Simulation summary

r²SCAN gives Ni₃FeAs₂ (space group P1̄, No. 2) a mean Bader basin volume (Fe) of 10.1 Å³, a mean Bader basin volume (Ni) of 11.1 Å³ and a mean Bader basin volume (As) of 15.9 Å³.
r²SCAN gives BiBaO₂Cl (space group Cmcm, No. 63) a mean Bader basin volume (Ba) of 25.2 Å³, a mean Bader basin volume (Bi) of 22.5 Å³, a mean Bader basin volume (O) of 14.9 Å³ and a mean Bader basin volume (Cl) of 32.9 Å³.
r²SCAN predicts that SrMg2InGa (space group I4mm) has a mean Bader basin volume (Sr) of 21.7 Å³, a mean Bader basin volume (Mg) of 9.4 Å³, a mean Bader basin volume (In) of 46.9 Å³ and a mean Bader basin volume (Ga) of 42.7 Å³.
r²SCAN gives Bi₃Ag₂NaS₆ (space group C2/m, No. 12) a mean Bader basin volume (Na) of 9.0 Å³, a mean Bader basin volume (Ag) of 19.5 Å³, a mean Bader basin volume (Bi) of 21.7 Å³ and a mean Bader basin volume (S) of 26.7 Å³.
r2SCAN+rVV10 gives C₁₃H₁₁BrF₃NO₄ (space group P1̄, No. 2) a mean Bader basin volume (C) of 8.2 Å³, a mean Bader basin volume (H) of 6.1 Å³, a mean Bader basin volume (O) of 15.4 Å³, a mean Bader basin volume (N) of 14.2 Å³, a mean Bader basin volume (Br) of 35.7 Å³ and a mean Bader basin volume (F) of 15.4 Å³.
r²SCAN gives IrTi₃C (space group Imma, No. 74) a mean Bader basin volume (Ti) of 9.6 Å³, a mean Bader basin volume (Ir) of 28.5 Å³ and a mean Bader basin volume (C) of 13.1 Å³.
r²SCAN predicts that PtLaF₇ (space group P2₁/c, No. 14) has a mean Bader basin volume (La) of 17.8 Å³, a mean Bader basin volume (Pt) of 12.2 Å³ and a mean Bader basin volume (F) of 15.1 Å³.
r2SCAN+rVV10 gives BaS₃ (space group Aea2, No. 41) a mean Bader basin volume (Ba) of 26.6 Å³ and a mean Bader basin volume (S) of 28.2 Å³.